Calculations on CH3CH(CH2)NC(CH3)NCH(CH3)CH3(ads) → CH3CH(CH3)NC(CH3)NC(CH2)CH3(ads) + H(ads) on Al-terminated θ-phase CuAl2(001) with RPBE//rev-vdW-DF2 (remark: not checked against measurements) yield a reaction energy (each species adsorbed separately) of 0.76 eV.